Computed values

MnFe5Ga4 in P4/mmm was studied in GGA-PBEsol, where its density of electronic states g(E) within roughly 0.2 eV on either side of the Fermi level equals 1.151 states/eV per atom, its spin polarization around the Fermi energy equals -23.04 %, its polycrystalline shear modulus in the Voigt-Reuss-Hill approximation equals 96.48 GPa, its isotropic Young's modulus in the Voigt–Reuss–Hill (VRH) scheme equals 250.2 GPa, its second-order elastic constant C11 equals 271.2 GPa and its second-order elastic constant C12 equals 178.4 GPa.

Within GGA-PBEsol, tetragonal MgAu₅Sn intermetallic in P4/mmm is found to have a density of electronic states g(E) within roughly 0.2 eV on either side of the Fermi level of 0.377 states/eV per atom.

Within rMS-RPBEl, tetragonal PtNi₄Al₅ intermetallic in P4/m (under biaxial strain of -1% in the (001) plane) is found to have a density of electronic states g(E) within roughly 0.2 eV on either side of the Fermi level of 0.402 states/eV per atom.

tetragonal niobium telluride Nb₃Te₂ in I4/mmm (uniaxial strain ∥ [110]: -1.5%) was studied in rev-vdW-DF2, where its density of electronic states g(E) within roughly 0.2 eV on either side of the Fermi level equals 0.483 states/eV per atom, its ΔE vs. the undeformed cell equals 3.264 meV per atom and its uniaxial normal stress (compression negative) equals -3.022 GPa.

Within v2-sregTM, tetragonal As₂CuSb in I-42d (under biaxial strain of +3% in the (001) plane) is found to have a density of electronic states g(E) within roughly 0.2 eV on either side of the Fermi level of 0.136 states/eV per atom.

Within HSE, SrLaRu2Si2 in P4mm is found to have a density of electronic states g(E) within roughly 0.2 eV on either side of the Fermi level of 0.495 states/eV per atom, a polycrystalline shear modulus in the Voigt-Reuss-Hill approximation of 37.55 GPa, an isotropic Young's modulus in the Voigt–Reuss–Hill (VRH) scheme of 87.81 GPa, a second-order elastic constant C11 of 190.1 GPa, a second-order elastic constant C12 of 61.19 GPa and a second-order elastic constant C13 of 22.06 GPa.

monoclinic palladium vanadium selenide PdV₂Se₆ in C2/m was studied in DFT-LDA, where its density of electronic states g(E) within roughly 0.2 eV on either side of the Fermi level equals 0.694 states/eV per atom.

Within GGA-PBEsol, tetragonal Mg₅NiIn intermetallic in P4/mmm is found to have a density of electronic states g(E) within roughly 0.2 eV on either side of the Fermi level of 0.397 states/eV per atom, a polycrystalline shear modulus in the Voigt-Reuss-Hill approximation of 30.47 GPa, an isotropic Young's modulus in the Voigt–Reuss–Hill (VRH) scheme of 76.25 GPa, a second-order elastic constant C11 of 89.17 GPa, a second-order elastic constant C12 of 26.70 GPa and a second-order elastic constant C13 of 38.51 GPa.

tetragonal Ba₂Zn₇Cd intermetallic in P-4m2 was studied in r²SCAN-L, where its density of electronic states g(E) within roughly 0.2 eV on either side of the Fermi level equals 0.708 states/eV per atom.

Within r²SCAN, Mo2CoPt2CuAl2 in P-4m2 (on the lattice of Ti2CoPt2CuAl2) is found to have a density of electronic states g(E) within roughly 0.2 eV on either side of the Fermi level of 0.610 states/eV per atom, a spin polarization around the Fermi energy of 61.29 % and a maximum local spin moment of 1.799 μB.

rhombohedral elemental tin (Sn) in R-3m was studied in WC, where its density of electronic states g(E) within roughly 0.2 eV on either side of the Fermi level equals 0.546 states/eV per atom and its ⟨v_F⟩ equals 12.32 10⁵ m/s.

MoMnFeZn in F-43m was studied in GGA-PBEsol, where its density of electronic states g(E) within roughly 0.2 eV on either side of the Fermi level equals 0.924 states/eV per atom, its ⟨v_F⟩ equals 1.841 10⁵ m/s, its spin polarization around the Fermi energy equals -78.18 % and its maximum local spin moment equals 0.707 μB.

Within HSE, tetragonal CLaSi₂Ta₂ in P4/mmm is found to have a density of electronic states g(E) within roughly 0.2 eV on either side of the Fermi level of 0.391 states/eV per atom.

tetragonal YPdAl₅ intermetallic in P4/mmm was studied in r²SCAN, where its density of electronic states g(E) within roughly 0.2 eV on either side of the Fermi level equals 0.288 states/eV per atom.

Within rev-vdW-DF2, trigonal molybdenum(IV) selenide (MoSe₂) in P-3m1 is found to have a density of electronic states g(E) within roughly 0.2 eV on either side of the Fermi level of 0.406 states/eV per atom and a ⟨v_F⟩ of 3.691 10⁵ m/s.

tetragonal yttrium nickel aluminum germanide Y₂Ni₄AlGe₃ in P-4m2 (uniaxial strain ∥ [100]: -3%) was studied in GGA-PBEsol, where its density of electronic states g(E) within roughly 0.2 eV on either side of the Fermi level equals 0.632 states/eV per atom, its ΔE vs. the undeformed cell equals 6.443 meV per atom and its uniaxial normal stress (compression negative) equals -4.365 GPa.

cubic niobium selenide Nb₃Se in Pm-3n (constrained to the Nb₃Te lattice) was studied in HSE, where its density of electronic states g(E) within roughly 0.2 eV on either side of the Fermi level equals 0.506 states/eV per atom.

Within DFT-LDA, hexagonal ScTiZr₆ intermetallic in P-6m2 is found to have a density of electronic states g(E) within roughly 0.2 eV on either side of the Fermi level of 0.861 states/eV per atom.

Within GGA-PBEsol, MnFe2 in Fmmm (+1.6% biaxial strain in the (001) plane) is found to have a density of electronic states g(E) within roughly 0.2 eV on either side of the Fermi level of 1.207 states/eV per atom, a ⟨v_F⟩ of 2.947 10⁵ m/s, a spin polarization around the Fermi energy of 48.32 %, a maximum local spin moment of 2.097 μB, a ΔE vs. the undeformed cell of 7.560 meV per atom and an average of the two in-plane principal stresses (tension taken as positive) of 6.676 GPa.

Within OFR2, tetragonal MnCo₅Ga₂ intermetallic in I4/mmm is found to have a density of electronic states g(E) within roughly 0.2 eV on either side of the Fermi level of 0.573 states/eV per atom, a spin polarization around the Fermi energy of -17.05 % and a maximum local spin moment of 3.038 μB.

Zr4GeC2Se in P-6m2 was studied in vdW-DF3-opt2, where its density of electronic states g(E) within roughly 0.2 eV on either side of the Fermi level equals 0.360 states/eV per atom.

Within revTPSS, tetragonal TaRuFe₂ intermetallic in P4/mmm is found to have a density of electronic states g(E) within roughly 0.2 eV on either side of the Fermi level of 0.908 states/eV per atom, a ⟨v_F⟩ of 3.583 10⁵ m/s, a spin polarization around the Fermi energy of -30.40 % and a maximum local spin moment of 1.413 μB.

Cu4Zn3 in Immm (at 7.5 GPa) was studied in GGA-PBEsol, where its density of electronic states g(E) within roughly 0.2 eV on either side of the Fermi level equals 0.259 states/eV per atom.

Within MVS, RuCoCuAl in P4mm (+3% shear strain between [001] and [110]) is found to have a density of electronic states g(E) within roughly 0.2 eV on either side of the Fermi level of 0.849 states/eV per atom, a ⟨v_F⟩ of 3.149 10⁵ m/s, a spin polarization around the Fermi energy of -69.61 % and a maximum local spin moment of 1.465 μB.

Within r²SCAN, orthorhombic AsSb₃Y₄ in Cmmm is found to have a density of electronic states g(E) within roughly 0.2 eV on either side of the Fermi level of 0.106 states/eV per atom.

Within AM05, monoclinic rhodium nickel selenide Rh₂NiSe₆ in C2/m is found to have a density of electronic states g(E) within roughly 0.2 eV on either side of the Fermi level of 0.419 states/eV per atom.

Within DFT-LDA, rocksalt cadmium monoxide (under biaxial strain of -1% in the (001) plane) is found to have a density of electronic states g(E) within roughly 0.2 eV on either side of the Fermi level of 0.192 states/eV per atom and a ⟨v_F⟩ of 2.304 10⁵ m/s.

Within mBEEF, tetragonal Co₂FeNi₃ intermetallic in P4/mmm is found to have a density of electronic states g(E) within roughly 0.2 eV on either side of the Fermi level of 0.640 states/eV per atom, a spin polarization around the Fermi energy of -60.83 % and a maximum local spin moment of 2.845 μB.

Within HSE, cubic indium telluride In₇Te in Fm-3m (uniaxial strain ∥ [110]: -1.5%) (remark: doubtful: the k-mesh, or the interpolation on it, may be too coarse) is found to have a density of electronic states g(E) within roughly 0.2 eV on either side of the Fermi level of 0.403 states/eV per atom, a ΔE vs. the undeformed cell of -0.824 meV per atom and a uniaxial normal stress (compression negative) of 0.420 GPa.

Within r²SCAN, monoclinic platinum palladium germanide PtPd₃Ge₄ in Pm (+3.38% [100]/[010] shear strain) is found to have a density of electronic states g(E) within roughly 0.2 eV on either side of the Fermi level of 0.254 states/eV per atom, a ΔE vs. the undeformed cell of 4.270 meV per atom and a shear component of the stress tensor of 2.490 GPa.

Within BEEF-vdW, tetragonal Cd₂Pb₂S₃Se in P4/mmm is found to have a density of electronic states g(E) within roughly 0.2 eV on either side of the Fermi level of 0.132 states/eV per atom.

Within r²SCAN, trigonal scandium nitride Sc₂N₃ in P-3m1 is found to have a density of electronic states g(E) within roughly 0.2 eV on either side of the Fermi level of 0.737 states/eV per atom.